1. HfZrO4 (space group Pc), Ag atom occupying a Hf lattice site, polar orthorhombic phase, Hf and Zr in alternate (001) planes, charge -2, spin 1/2, about C1 symmetry, nucleus: Zr with 7 O at 2.05 to 2.24 Å, 3.44 Å from the atom with the most spin: r2SCAN on HSE06 geometries (remark: hardly checked against measurements for such a metal; the isotropic part lacks core polarization; in a test radical the isotropic part was over 25% off the all-electron value) axial ⁹¹Zr hyperfine coupling b (A∥ = a + 2b) -0.29 MHz